Simulation summary

[DFT (r2SCAN)] yttrium scandium molybdenum carbide YScMo2C3 (Cm): imaginary part of the dielectric constant due to interband transitions at 0.5 eV = 38, imaginary part of the dielectric constant due to interband transitions at 0.75 eV = 34, imaginary part of the dielectric constant due to interband transitions at 1 eV = 25, imaginary part of the dielectric constant due to interband transitions at 1.25 eV = 24, imaginary part of the dielectric constant due to interband transitions at 1.5 eV = 20, imaginary part of the dielectric constant due to interband transitions at 2 eV = 15
[DFT (r2SCAN)] silver magnesium fluoride AgMgF6 (P-31c): distance between the nearest silver and fluorine atoms = 1.98 Å, distance between the nearest magnesium and fluorine atoms = 2.00 Å